Simulation summary

At the r²SCAN level, anatase HfO2 (-0.5% biaxial strain in the (001) plane) shows a lowest zone-center optical phonon frequency (negative if imaginary) of 121.8 cm^-1. According to PBEsol, SiGe in Cm (at 1 GPa) has a lowest zone-center optical phonon frequency (negative if imaginary) of 84.60 cm^-1. According to PET-MAD-S 1.6 (machine-learned potential), In3GaAsSb3 in Pmm2 has a lowest zone-center optical phonon frequency (negative if imaginary) of 40.36 cm^-1. According to PET-MAD-S 1.6 (machine-learned potential), rhombohedral NaAlSSe in R3m, #160 has a lowest zone-center optical phonon frequency (negative if imaginary) of 61.54 cm^-1. At the r²SCAN level, orthorhombic In3GaPSb2As in Pmm2, #25 shows a lowest zone-center optical phonon frequency (negative if imaginary) of 44.71 cm^-1. According to PET-OMat-S (machine-learned potential), monoclinic Pb3HgS2Se2 in Cm, #8 has a lowest zone-center optical phonon frequency (negative if imaginary) of 17.13 cm^-1. According to SevenNet-l3i5 (machine-learned potential), ZnSnN2 in R3m has a lowest zone-center optical phonon frequency (negative if imaginary) of 89.88 cm^-1. According to r²SCAN, BAlSb2 in P3m1 has a lowest zone-center optical phonon frequency (negative if imaginary) of 57.20 cm^-1. According to PBEsol+D3(BJ), rhombohedral MgI2 in R-3m, #166 (+3% biaxial strain in the (0001) plane, other dimensions held) has a lowest zone-center optical phonon frequency (negative if imaginary) of 67.10 cm^-1. According to LDA, fluorite-type CoSi2 in Fm-3m (-1.5% uniaxial strain along [110]) has a lowest zone-center optical phonon frequency (negative if imaginary) of 339.4 cm^-1. According to MACE-MPA-0+D3(BJ) (machine-learned potential), CuAu-ordered AgInSe2 (-1.5% biaxial strain in the (110) plane) has a lowest zone-center optical phonon frequency (negative if imaginary) of 20.04 cm^-1. At the PBEsol level, tetragonal Cu6InSn in P4/mmm, #123 shows a lowest zone-center optical phonon frequency (negative if imaginary) of 103.8 cm^-1.